{"compound": "In2B5N6P", "space_group": "R3m", "method": "HSE12s", "calculated band gap [eV]": 0.00}
{"compound": "L21 Co2FeAl", "system": "(001) plane strained biaxially by -2%", "method": "HSE", "calculated band gap [eV]": 0.00}
{"compound": "Ti4CoAg", "space_group": "P4/mmm", "method": "HSE", "calculated band gap [eV]": 0.00}
{"compound": "La2AsSb", "space_group": "R-3m", "method": "HSE", "calculated band gap [eV]": 0.00}